Simulation summary

With LDA (VWN), we obtain for LiPt4Sc5 [No. 123] (ε_biax = -2.4% in the (001) plane) a density of states within about 0.2 eV of the Fermi energy of 0.857 states/eV per atom.
With vdW-DF-cx, we obtain for Mo4W3 [No. 139] (remark: doubtful) a density of states within about 0.2 eV of the Fermi energy of 0.520 states/eV per atom.